Simulation summary

formula & system & functional & remark & minimum Li–Li nearest-neighbour separation [Å] & minimum Li–Al pair distance r_min [Å] & minimum Al–Al nearest-neighbour separation [Å] \\
\hline
a-Al₃Li & melt-quenched & DFT-PBEsol & a learned potential made the glass & 2.54 & 2.58 & 2.58 \\